First-principles data

SOGGA11 gives In1 Pd3 Sn2 (P$\bar{6}$m2) (under 1 GPa pressure) an average volume per atom of 20.8 Å³/atom.
SevenNet-0 (machine-learned potential) gives Cu1 Ir1 Ni6 (P4/mmm) an average volume per atom of 11.4 Å³/atom.
PET-MAD-S 1.6 (machine-learned potential) predicts that magnesium hexafluorotitanate (P$\bar{3}$1c) (ε_[0001] = -3%, uniaxial) has an average volume per atom of 12.0 Å³/atom.
optB88-vdW gives C14 YOs$_{2}$ (P6$_{3}$/mmc) an average volume per atom of 18.0 Å³/atom.
MS-B86bl gives In1 Mn4 Ti1 (F$\bar{4}$3m) (remark: doubtful) an average volume per atom of 16.4 Å³/atom.
optPBE-vdW predicts that ordered ZrS$_{0.5}$Se$_{1.25}$Te$_{0.25}$ (P3m1) has an average volume per atom of 26.5 Å³/atom.
vdW-DF2 predicts that Sn2Ge5Si (Pmm2) has an average volume per atom of 29.6 Å³/atom.
PET-OMat-S (machine-learned potential) predicts that P1 Pt1 Tb1 (F$\bar{4}$3m) has an average volume per atom of 21.0 Å³/atom.